Simulation summary

Within r2SCAN, Zr3ZnN in Cmcm is found to have a vibrational free energy (50 K) of 42 meV/atom, a vibrational free energy (100 K) of 40 meV/atom, a vibrational free energy (200 K) of 25 meV/atom, a vibrational free energy (298 K) of 1 meV/atom, a vibrational free energy (600 K) of -114 meV/atom and a vibrational free energy (1000 K) of -325 meV/atom.
Zn(OH)F in Pnma was studied in r2SCAN, where its vibrational free energy (50 K) equals 119 meV/atom, its vibrational free energy (100 K) equals 117 meV/atom, its vibrational free energy (200 K) equals 108 meV/atom, its vibrational free energy (298 K) equals 93 meV/atom, its vibrational free energy (600 K) equals 11 meV/atom and its vibrational free energy (1000 K) equals -147 meV/atom.
TlFeBr3 in Pnma was studied in r²SCAN+U+rVV10, where its vibrational free energy (50 K) equals 17 meV/atom, its vibrational free energy (100 K) equals 8 meV/atom, its vibrational free energy (200 K) equals -24 meV/atom, its vibrational free energy (298 K) equals -67 meV/atom, its vibrational free energy (600 K) equals -245 meV/atom and its vibrational free energy (1000 K) equals -541 meV/atom.
Within r2SCAN, Y(SeO3)F in P21/c is found to have a vibrational free energy (50 K) of 62 meV/atom, a vibrational free energy (100 K) of 60 meV/atom, a vibrational free energy (200 K) of 50 meV/atom, a vibrational free energy (298 K) of 31 meV/atom, a vibrational free energy (600 K) of -62 meV/atom and a vibrational free energy (1000 K) of -242 meV/atom.
Within r2SCAN, La2CuInS5 in Cmc21 is found to have a vibrational free energy (50 K) of 32 meV/atom, a vibrational free energy (100 K) of 28 meV/atom, a vibrational free energy (200 K) of 9 meV/atom, a vibrational free energy (298 K) of -20 meV/atom, a vibrational free energy (600 K) of -153 meV/atom and a vibrational free energy (1000 K) of -388 meV/atom.
MgZnCoF6 in P-31c was studied in r²SCAN+U, where its vibrational free energy (50 K) equals 52 meV/atom, its vibrational free energy (100 K) equals 51 meV/atom, its vibrational free energy (200 K) equals 41 meV/atom, its vibrational free energy (298 K) equals 22 meV/atom, its vibrational free energy (600 K) equals -74 meV/atom and its vibrational free energy (1000 K) equals -258 meV/atom.
Within r2SCAN, BiMgO(AsO4) in P-1 is found to have a vibrational free energy (50 K) of 70 meV/atom, a vibrational free energy (100 K) of 68 meV/atom, a vibrational free energy (200 K) of 58 meV/atom, a vibrational free energy (298 K) of 41 meV/atom, a vibrational free energy (600 K) of -47 meV/atom and a vibrational free energy (1000 K) of -218 meV/atom.
Within r2SCAN, Ba3LuRu2O9 in P63/mmc is found to have a vibrational free energy (50 K) of 55 meV/atom, a vibrational free energy (100 K) of 52 meV/atom, a vibrational free energy (200 K) of 39 meV/atom, a vibrational free energy (298 K) of 17 meV/atom, a vibrational free energy (600 K) of -87 meV/atom and a vibrational free energy (1000 K) of -281 meV/atom.
Within r2SCAN, Ag2B2SeS3 in C2 is found to have a vibrational free energy (50 K) of 52 meV/atom, a vibrational free energy (100 K) of 48 meV/atom, a vibrational free energy (200 K) of 32 meV/atom, a vibrational free energy (298 K) of 8 meV/atom, a vibrational free energy (600 K) of -106 meV/atom and a vibrational free energy (1000 K) of -313 meV/atom.
Within r2SCAN, PtBe5 in F-43m is found to have a vibrational free energy (50 K) of 85 meV/atom, a vibrational free energy (100 K) of 84 meV/atom, a vibrational free energy (200 K) of 78 meV/atom, a vibrational free energy (298 K) of 67 meV/atom, a vibrational free energy (600 K) of 1 meV/atom and a vibrational free energy (1000 K) of -140 meV/atom.
HfSnO4 in I41md was studied in r2SCAN, where its vibrational free energy (50 K) equals 67 meV/atom, its vibrational free energy (100 K) equals 66 meV/atom, its vibrational free energy (200 K) equals 57 meV/atom, its vibrational free energy (298 K) equals 41 meV/atom, its vibrational free energy (600 K) equals -45 meV/atom and its vibrational free energy (1000 K) equals -213 meV/atom.
CsCl-type ErZn was studied in r2SCAN, where its vibrational free energy (50 K) equals 17 meV/atom, its vibrational free energy (100 K) equals 10 meV/atom, its vibrational free energy (200 K) equals -19 meV/atom, its vibrational free energy (298 K) equals -60 meV/atom, its vibrational free energy (600 K) equals -230 meV/atom and its vibrational free energy (1000 K) equals -516 meV/atom.
Cu2MnTe2 in F-43m was studied in r2SCAN, where its vibrational free energy (50 K) equals 21 meV/atom, its vibrational free energy (100 K) equals 14 meV/atom, its vibrational free energy (200 K) equals -13 meV/atom, its vibrational free energy (298 K) equals -51 meV/atom, its vibrational free energy (600 K) equals -214 meV/atom and its vibrational free energy (1000 K) equals -489 meV/atom.
Li4Sr3Si2N6 in C2/m was studied in r2SCAN, where its vibrational free energy (50 K) equals 75 meV/atom, its vibrational free energy (100 K) equals 73 meV/atom, its vibrational free energy (200 K) equals 65 meV/atom, its vibrational free energy (298 K) equals 51 meV/atom, its vibrational free energy (600 K) equals -29 meV/atom and its vibrational free energy (1000 K) equals -188 meV/atom.
Within r2SCAN, CaNi2Si2 in I4/mmm is found to have a vibrational free energy (50 K) of 43 meV/atom, a vibrational free energy (100 K) of 41 meV/atom, a vibrational free energy (200 K) of 29 meV/atom, a vibrational free energy (298 K) of 7 meV/atom, a vibrational free energy (600 K) of -102 meV/atom and a vibrational free energy (1000 K) of -304 meV/atom.
K2ZnO2 in Ibam was studied in r2SCAN, where its vibrational free energy (50 K) equals 41 meV/atom, its vibrational free energy (100 K) equals 37 meV/atom, its vibrational free energy (200 K) equals 21 meV/atom, its vibrational free energy (298 K) equals -6 meV/atom, its vibrational free energy (600 K) equals -127 meV/atom and its vibrational free energy (1000 K) equals -347 meV/atom.